## Se<sub>5</sub>V<sub>2</sub> (#55)
PBEsol results
ρ: 5.234 g/cm³
average distance from each atom to its closest neighbor: 2.348 Å
a: 7.002 Å
lattice parameter b: 9.084 Å
unit-cell parameter c: 4.955 Å
minimum distance from V to any other atom: 2.274 Å

## TiAl3-type Ga<sub>3</sub>Ta
PBE+SOC results
calculated band gap E<sub>g</sub>: 0.0 eV